Relaxed structures from a DFT study of these cases:
- a Si dangling bond (backed by two C and one N) with P in place of the Si near the interface of nitrided SiO2 on 4H-SiC(11-20)
- a Si dangling bond (backed by two C and one N) near the interface of nitrided SiO2 on 4H-SiC(11-20)

They can include metastable forms and reference structures, such as a clean host or a free molecule. Learned potentials proposed many of the starting structures, and made any amorphous part.

A periodic cell (C68H3N12O60PSi106, charge -2), relaxed in r2SCAN:
250
Lattice="10.6618 0 0 0 10.0772 0 0.2082 1.0451 27.3764" pbc="T T T"
C 3.025 1.95 0.538
P 0.269 3.045 0.48
Si 2.699 0.178 0.59
Si 8.008 0.401 0.748
Si 9.885 5.358 0.709
Si 6.184 7.816 0.716
C 6.297 9.685 0.705
Si 6.292 2.854 0.777
Si 4.585 5.254 0.777
Si 0.905 7.835 0.779
N 1.029 9.591 0.84
N 7.85 2.129 0.922
N 6.223 4.612 0.925
N 0.817 4.711 0.876
N 4.62 7.018 0.903
N 9.971 7.159 0.903
Si 0.108 0.261 2.136
Si 3.594 2.683 2.13
Si 8.975 2.837 2.083
Si 5.367 0.272 2.197
C 0.05 2.141 2.163
C 3.579 4.61 2.215
C 8.892 4.718 2.19
Si 1.815 5.245 2.183
Si 7.149 5.297 2.232
C 1.87 7.136 2.219
C 7.191 7.186 2.162
Si 3.64 7.733 2.211
Si 8.975 7.813 2.18
C 3.628 9.615 2.157
C 8.978 9.71 2.161
C 5.386 2.151 2.264
Si 2.727 0.209 3.696
Si 8.081 0.276 3.722
C 2.719 2.105 3.718
C 8.082 2.166 3.743
Si 0.944 2.745 3.69
Si 9.815 5.293 3.728
Si 0.961 7.793 3.741
Si 6.293 7.804 3.728
C 0.945 9.684 3.737
C 6.297 9.693 3.733
Si 6.303 2.763 3.758
C 0.935 4.638 3.752
C 6.275 4.659 3.784
Si 4.488 5.247 3.75
C 4.519 7.152 3.773
C 9.835 7.193 3.76
Si 3.612 2.741 5.25
Si 0.07 0.242 5.264
Si 5.404 0.241 5.261
C 0.069 2.132 5.272
C 5.392 2.132 5.297
Si 8.954 2.761 5.261
C 3.603 4.632 5.297
C 8.947 4.652 5.291
Si 1.83 5.264 5.27
Si 7.171 5.282 5.285
C 1.846 7.165 5.291
C 7.181 7.178 5.281
Si 3.624 7.79 5.279
Si 8.956 7.807 5.278
C 3.624 9.679 5.272
C 8.954 9.693 5.281
C 2.727 2.129 6.822
C 8.061 2.139 6.831
Si 0.95 2.753 6.8
Si 6.282 2.758 6.812
C 0.948 4.643 6.829
C 6.281 4.648 6.837
Si 4.502 5.271 6.813
Si 9.837 5.277 6.811
C 4.511 7.169 6.833
C 9.843 7.174 6.828
Si 0.957 7.795 6.81
Si 6.287 7.798 6.804
C 0.956 9.683 6.828
C 6.287 9.686 6.818
Si 2.733 10.314 6.802
Si 8.065 10.323 6.805
Si 1.838 5.274 8.348
Si 8.956 7.797 8.347
Si 5.397 10.319 8.339
C 0.063 2.131 8.361
C 5.391 2.135 8.361
Si 3.614 2.755 8.35
Si 8.947 2.757 8.355
C 3.615 4.645 8.366
C 8.947 4.646 8.368
Si 7.172 5.279 8.353
C 1.848 7.171 8.358
C 7.179 7.174 8.353
Si 3.623 7.796 8.354
C 3.619 9.686 8.364
C 8.954 9.686 8.362
Si 0.069 10.316 8.357
C 2.722 2.133 9.915
C 8.053 2.135 9.914
Si 0.942 2.751 9.892
Si 6.276 2.761 9.883
C 0.948 4.641 9.9
C 6.282 4.65 9.904
Si 4.507 5.278 9.888
Si 9.833 5.273 9.892
C 4.519 7.176 9.908
C 9.849 7.169 9.894
Si 0.966 7.793 9.883
Si 6.296 7.799 9.877
C 0.957 9.682 9.925
C 6.288 9.687 9.883
Si 2.733 10.314 9.899
Si 8.067 10.318 9.889
C 5.392 2.147 11.427
C 10.714 2.128 11.443
Si 3.602 2.763 11.447
C 3.629 4.656 11.438
Si 1.842 5.265 11.421
Si 7.161 5.284 11.43
C 1.859 7.173 11.418
C 7.188 7.181 11.419
Si 3.641 7.798 11.441
Si 8.976 7.798 11.418
C 8.95 9.69 11.444
Si 5.409 10.322 11.405
Si 8.929 2.745 11.454
C 8.934 4.64 11.451
C 3.621 9.695 11.458
Si 10.728 10.307 11.466
C 2.675 2.143 13.041
C 8.028 2.125 13.044
Si 0.899 2.72 13.004
Si 6.259 2.769 12.976
C 0.94 4.624 12.978
C 6.276 4.66 13.019
Si 4.491 5.288 12.991
Si 9.854 5.282 12.953
C 4.564 7.171 13.02
C 9.899 7.169 12.959
Si 1.007 7.787 12.967
Si 6.33 7.796 12.97
C 6.303 9.691 12.953
Si 2.716 10.335 12.999
Si 8.081 10.297 13.004
C 0.961 9.675 13.08
N 2.023 7.106 14.243
N 10.585 2.005 14.328
N 5.233 2.143 14.263
N 3.502 4.626 14.316
N 7.333 7.138 14.279
Si 1.891 5.369 14.405
Si 8.948 7.816 14.432
N 9.019 9.579 14.351
Si 5.356 10.455 14.365
Si 9.001 2.764 14.533
Si 3.649 2.873 14.464
C 9.007 4.668 14.549
Si 7.25 5.379 14.46
Si 3.599 7.821 14.476
C 3.66 9.686 14.482
Si 10.609 10.329 14.559
H 3.15 10.042 15.388
O 6.353 10.113 15.582
O 0.93 5.155 15.731
O 9.653 7.112 15.749
H 8.426 2.273 15.807
O 6.468 4.932 15.809
Si 9.989 5.5 15.914
O 4.182 7.328 15.916
O 3.148 2.527 15.999
O 0.448 9.904 16.085
O 4.157 4.688 17.132
Si 5.742 5.052 17.226
Si 6.405 10.023 17.162
Si 3.336 3.325 17.414
O 9.556 5.063 17.414
Si 4.644 7.601 17.436
O 5.153 9.122 17.634
O 7.79 9.355 17.586
Si 0.541 9.978 17.716
O 6.415 1.422 17.766
O 5.846 6.567 17.767
O 0.414 1.449 18.132
O 1.907 3.583 18.093
O 6.407 4.003 18.252
O 1.962 9.426 18.259
O 4.224 2.504 18.505
O 3.441 7.342 18.481
O 10.087 9.159 18.575
Si 5.831 2.566 18.717
Si 0.956 2.665 19.033
Si 9.885 5.027 18.996
Si 8.532 9.291 19.015
O 0.449 6.039 19.334
O 10.321 3.536 19.443
Si 2.75 8.517 19.353
O 7.892 8.021 19.773
O 8.622 5.498 19.902
O 8.262 10.591 19.951
O 3.937 9.345 20.06
O 6.307 2.329 20.221
O 1.815 2.167 20.297
O 1.787 7.913 20.504
Si 0.662 6.79 20.765
Si 8.43 6.872 20.767
Si 7.207 1.212 20.98
O 9.897 7.42 21.217
Si 4.548 9.796 21.489
O 6.14 10.154 21.457
O 3.751 1.068 21.842
Si 2.342 1.85 21.789
O 1.031 5.727 21.925
O 7.444 6.648 22.006
O 8.061 1.982 22.115
O 1.179 0.961 22.482
O 4.269 8.586 22.514
O 2.625 3.183 22.652
O 9.698 4.12 22.652
O 7.011 4.239 22.895
Si 8.33 3.297 23.049
Si 0.188 5.16 23.208
Si 6.82 5.81 23.273
O 5.281 6.313 23.496
Si 4.885 7.873 23.837
O 10.159 6.375 23.981
O 6.308 8.572 24.066
Si 1.006 10.848 24.093
Si 2.336 3.399 24.251
O 1.222 4.561 24.273
O 10.104 10.766 24.41
O 1.86 9.569 24.532
O 8.561 2.816 24.574
O 7.663 6.014 24.633
O 1.647 2.057 24.824
O 8.825 8.312 24.919
O 7.522 10.566 24.973
O 3.664 3.72 25.072
Si 9.056 6.722 25.101
O 3.916 8.147 25.098
Si 8.867 1.355 25.203
Si 7.383 8.979 25.18
Si 2.799 9.126 25.787
Si 4.108 3.914 26.643
O 9.432 6.272 26.579
O 6.915 8.423 26.611
O 3.402 10.401 26.607
O 5.739 3.54 26.747
O 9.144 1.293 26.776
O 4.144 5.572 26.843
O 1.825 8.322 26.788
H 5.965 11.101 27.201

A periodic cell (C68H3N12O60PSi106, charge -2), relaxed in r2SCAN:
250
Lattice="10.6618 0 0 0 10.0772 0 0.2082 1.0451 27.3764" pbc="T T T"
Si 2.59 0.205 0.642
C 2.755 2.103 0.599
Si 8.003 0.409 0.749
Si 9.996 5.343 0.682
Si 6.202 7.828 0.73
C 6.291 9.694 0.713
Si 6.228 2.854 0.766
N 0.954 4.7 0.778
Si 4.618 5.305 0.778
Si 0.928 7.84 0.789
N 7.823 2.144 0.922
N 6.23 4.612 0.921
N 4.635 7.058 0.923
N 10.01 7.11 0.909
N 0.981 9.59 0.876
C 8.951 4.652 2.124
C 3.612 9.651 2.149
Si 0.05 0.275 2.195
Si 5.358 0.269 2.208
Si 3.551 2.727 2.185
Si 8.938 2.745 2.181
C 3.596 4.634 2.21
Si 1.832 5.25 2.173
Si 7.185 5.271 2.204
C 1.88 7.144 2.232
C 7.204 7.161 2.167
Si 3.642 7.759 2.217
Si 8.978 7.788 2.178
C 8.943 9.672 2.159
C 10.59 2.049 2.315
C 5.328 2.144 2.259
Si 2.705 0.22 3.711
Si 8.065 0.254 3.724
C 2.68 2.115 3.746
Si 0.88 2.72 3.685
C 0.939 4.632 3.738
Si 9.834 5.268 3.71
Si 6.294 7.795 3.733
C 6.278 9.684 3.741
C 8.016 2.15 3.772
Si 6.251 2.758 3.766
C 6.284 4.656 3.772
Si 4.493 5.263 3.752
C 4.515 7.165 3.78
C 9.832 7.173 3.757
Si 0.962 7.788 3.754
C 0.942 9.663 3.76
Si 0.06 0.248 5.271
Si 5.384 0.236 5.27
C 0.05 2.136 5.321
C 5.359 2.129 5.308
Si 3.579 2.741 5.272
Si 8.936 2.748 5.278
C 3.601 4.633 5.295
C 8.94 4.644 5.277
Si 1.821 5.257 5.267
Si 7.166 5.275 5.285
C 1.84 7.155 5.302
C 7.175 7.172 5.286
Si 3.614 7.791 5.289
Si 8.951 7.798 5.276
C 3.608 9.679 5.281
C 8.943 9.685 5.283
C 2.707 2.128 6.842
C 8.04 2.133 6.842
Si 0.93 2.751 6.827
Si 6.263 2.754 6.819
C 0.94 4.641 6.832
C 6.271 4.644 6.836
Si 4.492 5.27 6.816
Si 9.829 5.273 6.806
C 4.502 7.167 6.839
C 9.834 7.169 6.829
Si 0.949 7.792 6.816
Si 6.278 7.795 6.808
C 0.942 9.68 6.84
C 6.274 9.682 6.823
Si 2.715 10.313 6.813
Si 8.053 10.317 6.809
Si 8.946 7.793 8.349
Si 5.385 10.316 8.345
C 5.375 2.132 8.369
C 10.708 2.128 8.386
Si 3.598 2.753 8.362
Si 8.932 2.752 8.365
C 3.604 4.643 8.37
C 8.936 4.642 8.364
Si 1.827 5.273 8.352
Si 7.162 5.276 8.354
C 1.838 7.168 8.365
C 7.169 7.17 8.356
Si 3.612 7.794 8.361
C 3.607 9.684 8.371
C 8.941 9.682 8.367
Si 10.718 10.313 8.368
C 2.708 2.131 9.926
C 8.038 2.131 9.922
Si 0.928 2.749 9.908
Si 6.262 2.758 9.889
C 0.937 4.639 9.905
C 6.271 4.647 9.906
Si 4.496 5.276 9.892
Si 9.822 5.27 9.893
C 4.509 7.173 9.912
C 9.838 7.166 9.896
Si 0.955 7.79 9.889
Si 6.286 7.796 9.881
C 0.945 9.679 9.934
C 6.276 9.684 9.888
Si 2.721 10.312 9.907
Si 8.054 10.314 9.895
C 5.379 2.144 11.433
C 3.617 4.653 11.442
Si 1.831 5.263 11.426
Si 7.149 5.282 11.433
C 1.848 7.171 11.423
C 7.177 7.178 11.421
Si 3.629 7.795 11.444
Si 8.965 7.795 11.421
C 8.939 9.687 11.449
Si 5.397 10.319 11.41
C 10.701 2.125 11.457
Si 8.917 2.742 11.461
Si 3.589 2.76 11.455
C 8.922 4.637 11.451
C 3.609 9.692 11.464
Si 10.717 10.305 11.475
C 2.663 2.14 13.049
C 8.016 2.122 13.049
Si 0.887 2.718 13.015
Si 6.247 2.767 12.981
C 0.929 4.622 12.983
C 6.263 4.657 13.022
Si 4.478 5.285 12.995
Si 9.842 5.279 12.954
C 4.553 7.168 13.018
C 9.888 7.167 12.963
Si 0.996 7.785 12.973
Si 6.319 7.794 12.972
C 6.292 9.689 12.956
Si 2.705 10.333 13.006
Si 8.069 10.294 13.009
C 0.95 9.673 13.088
N 2.013 7.103 14.249
N 10.572 2.003 14.338
N 5.222 2.141 14.267
N 3.489 4.623 14.32
N 7.321 7.137 14.281
Si 1.878 5.367 14.412
Si 8.936 7.814 14.435
N 9.008 9.576 14.356
Si 5.346 10.453 14.369
Si 8.987 2.762 14.538
Si 3.639 2.87 14.469
C 8.993 4.665 14.545
Si 7.237 5.378 14.463
Si 3.591 7.817 14.474
C 3.651 9.682 14.487
Si 10.597 10.327 14.566
H 3.14 10.036 15.393
O 6.35 10.117 15.582
O 0.912 5.153 15.734
H 8.409 2.276 15.812
O 6.462 4.936 15.817
O 9.638 7.107 15.753
Si 9.97 5.495 15.912
O 4.195 7.315 15.901
O 3.141 2.518 16.003
O 0.44 9.904 16.092
O 4.15 4.681 17.132
Si 5.732 5.049 17.233
Si 6.399 10.019 17.162
Si 3.329 3.32 17.416
O 9.514 5.041 17.4
Si 4.632 7.597 17.426
O 5.144 9.116 17.622
O 7.785 9.354 17.585
Si 0.528 9.995 17.723
O 6.402 1.416 17.773
O 5.826 6.562 17.782
O 0.366 1.468 18.125
O 1.896 3.585 18.082
O 6.398 3.998 18.256
O 1.963 9.481 18.273
O 3.398 7.351 18.437
O 4.213 2.503 18.512
O 10.083 9.158 18.578
Si 5.821 2.562 18.723
Si 0.938 2.675 19.023
Si 9.858 5.044 18.979
Si 8.525 9.29 19.016
O 0.399 6.101 19.259
Si 2.746 8.529 19.335
O 10.328 3.571 19.451
O 7.862 8.029 19.775
O 8.605 5.509 19.902
O 8.266 10.597 19.945
O 3.97 9.283 20.059
O 6.3 2.324 20.226
O 1.809 2.148 20.265
O 1.766 7.938 20.477
Si 0.628 6.824 20.701
Si 8.409 6.882 20.77
Si 7.208 1.208 20.978
O 9.876 7.453 21.194
Si 4.569 9.766 21.483
O 6.155 10.139 21.452
O 3.752 1.033 21.797
Si 2.364 1.848 21.75
O 0.989 5.718 21.816
O 7.449 6.642 22.028
O 8.055 1.974 22.118
O 1.194 0.99 22.473
O 4.316 8.582 22.543
O 2.703 3.186 22.577
O 9.694 4.1 22.624
O 7.013 4.238 22.913
Si 8.33 3.289 23.048
Si 0.191 5.156 23.124
Si 6.835 5.807 23.306
O 5.302 6.321 23.555
O 10.169 6.355 23.933
Si 4.943 7.896 23.874
O 1.291 4.596 24.126
O 6.404 8.531 24.068
Si 1.061 10.899 24.087
Si 2.417 3.452 24.172
O 10.17 10.791 24.445
O 1.929 9.63 24.53
O 8.572 2.807 24.572
O 7.703 5.987 24.661
O 1.717 2.122 24.778
O 3.768 3.751 24.972
O 8.902 8.255 25.026
O 7.595 10.525 24.96
Si 9.119 6.655 25.117
O 4.008 8.266 25.14
Si 8.906 1.357 25.21
Si 7.455 8.945 25.206
Si 2.846 9.208 25.805
Si 3.899 4.115 26.593
O 9.566 6.117 26.562
O 6.935 8.426 26.632
O 3.375 10.514 26.646
O 9.145 1.302 26.787
O 5.533 3.567 26.828
O 4.208 5.749 26.788
O 1.872 8.383 26.789
P 1.553 4.222 27.178
H 5.945 11.091 27.209

A periodic cell (C68H3N12O60PSi106, charge -1, net moment 1 μB), relaxed in r2SCAN:
250
Lattice="10.6618 0 0 0 10.0772 0 0.2082 1.0451 27.3764" pbc="T T T"
P 1.073 3.03 0.095
C 2.745 2.165 0.548
Si 2.605 0.2 0.609
Si 8.017 0.4 0.739
Si 9.971 5.372 0.682
Si 6.198 7.818 0.718
C 6.3 9.689 0.705
Si 6.275 2.849 0.786
N 0.922 4.673 0.809
Si 4.598 5.286 0.778
Si 0.932 7.851 0.78
N 7.854 2.143 0.919
N 6.221 4.605 0.901
N 4.625 7.041 0.905
N 10.011 7.128 0.9
N 0.993 9.61 0.861
C 8.945 4.66 2.119
C 3.612 9.664 2.126
Si 0.061 0.272 2.189
Si 5.367 0.268 2.2
C 5.335 2.149 2.243
C 10.642 2.084 2.245
Si 3.56 2.746 2.195
Si 8.944 2.756 2.183
C 3.588 4.642 2.217
Si 1.823 5.257 2.195
Si 7.176 5.277 2.198
C 1.874 7.149 2.222
C 7.203 7.165 2.155
Si 3.64 7.757 2.204
Si 8.978 7.795 2.179
C 8.953 9.683 2.158
Si 2.71 0.222 3.708
Si 8.068 0.254 3.727
C 2.685 2.118 3.731
Si 0.892 2.732 3.695
C 0.936 4.638 3.744
Si 9.829 5.275 3.716
Si 6.295 7.799 3.73
C 0.942 9.673 3.749
C 6.28 9.69 3.731
C 8.036 2.154 3.761
Si 6.26 2.764 3.763
C 6.283 4.66 3.761
Si 4.493 5.274 3.757
C 4.513 7.176 3.767
C 9.83 7.179 3.751
Si 0.959 7.792 3.753
Si 0.061 0.247 5.275
Si 5.388 0.24 5.269
C 0.051 2.137 5.303
C 5.368 2.134 5.295
Si 3.587 2.748 5.27
Si 8.938 2.755 5.283
C 3.602 4.639 5.291
C 8.939 4.649 5.273
Si 1.822 5.265 5.275
Si 7.165 5.281 5.285
C 1.839 7.163 5.293
C 7.173 7.177 5.277
Si 3.614 7.797 5.287
Si 8.949 7.801 5.278
C 3.61 9.685 5.269
C 8.943 9.689 5.278
C 2.711 2.133 6.829
C 8.043 2.137 6.834
Si 0.933 2.756 6.823
Si 6.266 2.759 6.819
C 0.94 4.645 6.828
C 6.272 4.649 6.828
Si 4.494 5.275 6.819
Si 9.829 5.278 6.809
C 4.502 7.172 6.831
C 9.834 7.174 6.823
Si 0.949 7.796 6.817
Si 6.278 7.799 6.808
C 0.944 9.684 6.832
C 6.275 9.687 6.815
Si 2.718 10.317 6.811
Si 8.054 10.321 6.812
C 7.169 7.175 8.349
Si 5.386 10.32 8.345
C 5.378 2.137 8.36
C 10.71 2.133 8.374
Si 3.601 2.758 8.361
Si 8.934 2.757 8.365
C 3.605 4.648 8.364
C 8.937 4.646 8.36
Si 1.828 5.277 8.354
Si 7.163 5.281 8.355
C 1.838 7.173 8.358
Si 3.613 7.799 8.36
Si 8.946 7.798 8.35
C 3.608 9.688 8.362
C 8.942 9.687 8.361
Si 10.719 10.317 8.368
C 2.71 2.135 9.918
C 8.041 2.136 9.915
Si 0.93 2.753 9.905
Si 6.264 2.762 9.888
C 0.938 4.643 9.9
C 6.272 4.652 9.9
Si 4.497 5.281 9.892
Si 9.823 5.274 9.894
C 4.509 7.178 9.906
C 9.838 7.17 9.891
Si 0.955 7.794 9.888
Si 6.286 7.801 9.88
C 0.946 9.684 9.927
C 6.278 9.688 9.882
Si 2.722 10.316 9.905
Si 8.056 10.319 9.895
C 5.381 2.148 11.426
C 10.703 2.129 11.449
C 8.923 4.641 11.447
C 3.618 4.657 11.437
Si 1.832 5.268 11.426
Si 7.15 5.286 11.433
C 1.849 7.175 11.418
C 7.178 7.183 11.416
Si 3.63 7.799 11.444
Si 8.966 7.799 11.421
C 8.94 9.691 11.444
Si 5.398 10.323 11.41
Si 8.919 2.746 11.46
Si 3.591 2.765 11.454
C 3.611 9.696 11.458
Si 10.718 10.309 11.474
C 2.665 2.145 13.043
C 8.018 2.126 13.044
Si 0.889 2.722 13.012
Si 6.25 2.771 12.979
C 0.93 4.626 12.979
C 6.265 4.661 13.017
Si 4.48 5.29 12.994
Si 9.843 5.283 12.954
C 4.554 7.172 13.015
C 9.889 7.171 12.959
Si 0.996 7.789 12.972
Si 6.32 7.798 12.971
C 6.293 9.693 12.953
Si 2.706 10.337 13.004
Si 8.071 10.298 13.008
C 0.951 9.677 13.083
N 2.014 7.107 14.243
N 10.574 2.007 14.332
N 5.224 2.144 14.261
N 3.491 4.627 14.315
N 7.322 7.14 14.276
Si 1.88 5.371 14.41
Si 8.937 7.817 14.434
N 9.01 9.58 14.352
Si 5.348 10.457 14.369
Si 8.989 2.766 14.537
Si 3.642 2.874 14.468
C 8.996 4.669 14.544
Si 7.239 5.38 14.461
Si 3.591 7.821 14.476
C 3.651 9.687 14.484
Si 10.599 10.331 14.565
H 3.141 10.041 15.389
O 6.35 10.118 15.582
O 0.916 5.155 15.731
O 9.641 7.111 15.749
H 8.411 2.276 15.808
O 6.461 4.934 15.81
Si 9.975 5.499 15.912
O 4.188 7.319 15.904
O 3.143 2.522 16
O 0.44 9.906 16.089
O 4.152 4.684 17.13
Si 5.736 5.05 17.229
Si 6.398 10.018 17.162
Si 3.332 3.322 17.414
O 9.526 5.049 17.403
Si 4.637 7.596 17.427
O 5.143 9.118 17.625
O 7.783 9.346 17.586
Si 0.532 9.986 17.721
O 6.409 1.413 17.776
O 5.835 6.564 17.773
O 0.382 1.457 18.135
O 1.899 3.583 18.084
O 6.403 3.999 18.252
O 1.962 9.459 18.267
O 4.217 2.503 18.51
O 3.416 7.344 18.454
O 10.084 9.153 18.577
Si 5.825 2.564 18.718
Si 0.944 2.672 19.024
Si 9.866 5.035 18.983
Si 8.527 9.287 19.013
O 0.416 6.077 19.285
Si 2.748 8.521 19.337
O 10.326 3.558 19.451
O 7.874 8.028 19.786
O 8.612 5.502 19.906
O 8.266 10.595 19.944
O 3.956 9.306 20.061
O 6.302 2.328 20.226
O 1.816 2.166 20.28
O 1.777 7.927 20.489
Si 0.644 6.809 20.719
Si 8.421 6.876 20.769
Si 7.208 1.208 20.97
O 9.889 7.431 21.212
Si 4.565 9.777 21.48
O 6.151 10.146 21.457
O 3.749 1.04 21.826
Si 2.358 1.844 21.758
O 1.014 5.717 21.855
O 7.457 6.637 22.03
O 8.057 1.971 22.119
O 1.182 0.984 22.474
O 4.309 8.584 22.537
O 2.672 3.172 22.625
O 9.693 4.109 22.637
O 7.011 4.231 22.929
Si 8.331 3.284 23.043
Si 0.187 5.163 23.142
Si 6.84 5.805 23.299
O 5.304 6.314 23.558
O 10.17 6.369 23.945
Si 4.942 7.892 23.855
O 6.4 8.534 24.057
Si 1.031 10.87 24.077
Si 2.346 3.421 24.202
O 1.249 4.588 24.192
O 10.14 10.744 24.431
O 1.921 9.614 24.523
O 8.581 2.797 24.57
O 7.697 5.99 24.667
O 1.652 2.093 24.812
O 8.894 8.263 25.038
O 7.568 10.528 24.99
O 3.667 3.741 25.053
Si 9.11 6.663 25.115
O 4.009 8.248 25.136
Si 8.897 1.343 25.201
Si 7.441 8.942 25.2
Si 2.85 9.199 25.784
Si 4.064 4.007 26.606
O 9.556 6.124 26.568
O 6.915 8.408 26.622
O 3.385 10.518 26.619
O 9.162 1.305 26.781
O 5.626 3.489 26.814
O 4.149 5.64 26.824
O 1.884 8.387 26.792
H 5.965 11.081 27.193
